First-principles data

| compound | system | functional | remark | result |
|---|---|---|---|---|
| CH3CH2OH* → CH3CHOH* + H* on Ru(0001) with 1.3 hfac ligands per nm² preadsorbed | 1.59 nm² cell, hfac: hexafluoroacetylacetonate | r²SCAN+rVV10//rev-vdW-DF2 | the same calculation in rev-vdW-DF2 missed its lab check on clean surfaces' barriers | activation energy (E_a) relative to the adsorbed reactant state 0.83 eV; activation energy of the reverse reaction from the separately adsorbed products 0.85 eV |
| reaction Mo((CH3)3CN)2Cl2* → Mo((CH3)3CN)Cl2* + (CH3)3CN* on Mo(110) precovered with 2.3 (CH3)3CN per nm² | surface cell area 1.75 nm² | RPBE//rev-vdW-DF2 | it may split as it lands; the barrier may be too high, as the path starts above the reactants' lowest state; the reactant is unbound in this method, so this means little | activation energy (E_a) relative to the adsorbed reactant state 2.03 eV |
| the reaction CH3CH(CH2)NCHCNC(CH3)CH3* → CH3CH(CH)NCHCNC(CH3)CH3* + H* on Co/Si-terminated CoSi2(110) | - | optB88-vdW//rev-vdW-DF2 | the same calculation in rev-vdW-DF2 missed its lab check | activation energy (E_a) relative to the adsorbed reactant state 0.59 eV |